[HSE06 with r²SCAN's spin-orbit shift] InOCl on PtTe2: computed band gap E_g of the bottom layer = 0.646 eV, computed band gap E_g of the top layer = 4.25 eV
[HSE06 with r²SCAN's spin-orbit shift] PtSSe/arsenene van der Waals heterostructure: computed band gap E_g of the bottom layer = 2.12 eV, computed band gap E_g of the top layer = 2.11 eV
[HSE06 with r²SCAN's spin-orbit shift] PtTeS/MoₓW₁₋ₓSe₂ (x = 0.75) van der Waals heterostructure: computed band gap E_g of the bottom layer = 1.78 eV, computed band gap E_g of the top layer = 1.23 eV
[HSE06 with r²SCAN's spin-orbit shift] molybdenum disulfide/zirconium nitride bromide van der Waals heterostructure: computed band gap E_g of the bottom layer = 2.58 eV, computed band gap E_g of the top layer = 2.07 eV